Compound  Space group  Functional  Remark  Enthalpy of mixing ΔH$_{mix}$ from the Cmmm end members LaRh$_{2}$Pt$_{3}$ and NdRh$_{2}$Pt$_{3}$ [meV per atom]
Pt$_{6}$Rh$_{4}$NdLa  Immm, no. 71  DFT-PBEsol  doubtful  7.053